Mg3BN3 in P4/mmm, started as Pmmm by RPA@r2SCAN -> ΔEf -1.0 eV per atom
germanium disulfide in Ibam by r2SCAN+D3(BJ) -> theoretical density 2.949 g cm⁻³, average nearest-neighbor distance 2.226 Å, a 5.910 Å, unit-cell parameter b 8.909 Å, c-axis lattice parameter 5.850 Å, Ge-site bond length averaged over the 4 nearest neighbours 2.226 Å; vs measured: GeS2 (orthorhombic, Fdd2): density 3.01 g/cm³ (298 K)
SbNbO₄ in Cmc2₁ by SevenNet-0 (machine-learned potential) -> highest zone-center phonon frequency of the computed cell 809.6 cm^-1
CsRb₂BiF₆ in R3 by HSE06 -> theoretical density 4.400 g cm⁻³, average nearest-neighbor distance 2.450 Å, a 6.884 Å, c-axis lattice parameter 17.29 Å, Bi-site bond length averaged over the 6 nearest neighbours 2.270 Å